Computed values

Formula; Symmetry; System; Theory; Result
Pd6PbSb; P4/mmm; -; PET-OMAD-S (machine-learned potential); formation energy -0.36 eV atom⁻¹
Y₄Hf₃Zr₃O₁₈; Cm, No. 8; -; MS2; harmonic mean of the directional hole effective masses 1.332 m0
Pb₄BiSbBr₂; P-1, No. 2; -; r2SCAN meta-GGA; volume per atom 34.2 Å^3/atom
Zr3Fe2Cu; Cmmm; -; EAM (force field); minimum optical phonon frequency ω_min at the Γ point (imaginary modes negative) 68.65 1/cm
Ti2W3Ni; C2; at 2 GPa; HSE06 hybrid DFT; volume per atom 15.2 Å^3/atom
Hf₄InC₂Bi; P-6m2, No. 187; -; MACE-MPA-0 (machine-learned potential); minimum optical phonon frequency ω_min at the Γ point (imaginary modes negative) 43.90 1/cm
MgIrLi₂; I4/mmm, No. 139; -; SG4; volume per atom 14.4 Å^3/atom
PbHgZnSe₃; P3m1, No. 156; -; HSE06 hybrid DFT; formation energy -0.47 eV atom⁻¹